- cubic yttrium sesquioxide, As atom occupying an O lattice site (As_O): DD-RSH-CAM nearest-neighbour As–Y distance, charge state -1 2.55 angstrom, As dopant offset from the lattice site at q = -1 0.69 angstrom